Calculated properties

Mg2NiRh (space group Fm-3m) was studied in DFT-r2SCAN, where its average net Bader charge per Mg atom equals 1.57 e, its average net Bader charge per Ni atom equals -1.12 e and its average net Bader charge per Rh atom equals -2.02 e. Within DFT-r2SCAN, orthorhombic CdAuCa (space group Pnma) is found to have an average net Bader charge per Ca atom of 1.41 e, an average net Bader charge per Au atom of -1.36 e and an average net Bader charge per Cd atom of -0.05 e. Within DFT-r2SCAN, hexagonal Au2Y2GeSi (space group P-6m2) is found to have an average net Bader charge per Y atom of 1.82 e, an average net Bader charge per Au atom of -1.40 e, an average net Bader charge per Ge atom of -0.53 e and an average net Bader charge per Si atom of -0.32 e. monoclinic InCa2SbO6 (space group C2/m) was studied in DFT-r2SCAN, where its average net Bader charge per Ca atom equals 1.62 e, its average net Bader charge per In atom equals 2.00 e, its average net Bader charge per Sb atom equals 3.07 e and its average net Bader charge per O atom equals -1.39 e. tetragonal SnCoRh2 (space group I4/mmm) was studied in DFT-r2SCAN, where its average net Bader charge per Rh atom equals -0.62 e, its average net Bader charge per Co atom equals 0.44 e and its average net Bader charge per Sn atom equals 0.79 e. monoclinic TlVO2(SO4)·3H2O (space group P21) was studied in DFT-r2SCAN, where its average net Bader charge per Tl atom equals 0.89 e, its average net Bader charge per V atom equals 2.30 e, its average net Bader charge per H atom equals 0.64 e, its average net Bader charge per S atom equals 4.08 e and its average net Bader charge per O atom equals -1.23 e. triclinic Ir2Rh5Fe2 (space group P-1) was studied in DFT-r2SCAN, where its average net Bader charge per Fe atom equals 0.74 e, its average net Bader charge per Rh atom equals -0.14 e and its average net Bader charge per Ir atom equals -0.40 e. rhombohedral SnPt3Ca2 (space group R-3m) was studied in DFT-r2SCAN, where its average net Bader charge per Ca atom equals 1.40 e, its average net Bader charge per Pt atom equals -1.05 e and its average net Bader charge per Sn atom equals 0.36 e. Sn2SCl2 (space group P21/m) was studied in r²SCAN+rVV10, where its average net Bader charge per Sn atom equals 1.14 e, its average net Bader charge per S atom equals -0.97 e and its average net Bader charge per Cl atom equals -0.66 e. tetragonal Sn4GaNi3Y2 (space group P-4m2) was studied in DFT-r2SCAN, where its average net Bader charge per Y atom equals 1.69 e, its average net Bader charge per Ni atom equals -0.68 e, its average net Bader charge per Ga atom equals -0.08 e and its average net Bader charge per Sn atom equals -0.32 e. monoclinic LiSr2BeB3O8 (space group P21/c) was studied in DFT-r2SCAN, where its average net Bader charge per Li atom equals 0.89 e, its average net Bader charge per Sr atom equals 1.68 e, its average net Bader charge per Be atom equals 1.76 e, its average net Bader charge per B atom equals 2.41 e and its average net Bader charge per O atom equals -1.65 e. rhombohedral Ga2KCsH8 (space group R-3) was studied in DFT-r2SCAN, where its average net Bader charge per Cs atom equals 0.84 e, its average net Bader charge per K atom equals 0.86 e, its average net Bader charge per Ga atom equals 1.04 e and its average net Bader charge per H atom equals -0.47 e. orthorhombic C4H4O6Pb (space group P212121) was studied in r²SCAN+rVV10, where its average net Bader charge per Pb atom equals 1.55 e, its average net Bader charge per H atom equals 0.37 e, its average net Bader charge per C atom equals 1.12 e and its average net Bader charge per O atom equals -1.25 e. hexagonal Zn6Sr2Ge3 (space group P-62m) was studied in DFT-r2SCAN, where its average net Bader charge per Sr atom equals 1.37 e, its average net Bader charge per Zn atom equals 0.03 e and its average net Bader charge per Ge atom equals -0.97 e. Within r²SCAN+rVV10, orthorhombic BiSrAs (space group Cmcm) is found to have an average net Bader charge per Sr atom of 1.40 e, an average net Bader charge per Bi atom of -0.51 e and an average net Bader charge per As atom of -0.90 e. Within DFT-r2SCAN, tetragonal Rh5TiZr4 (space group P4/mmm) is found to have an average net Bader charge per Zr atom of 1.52 e, an average net Bader charge per Ti atom of 1.48 e and an average net Bader charge per Rh atom of -1.51 e.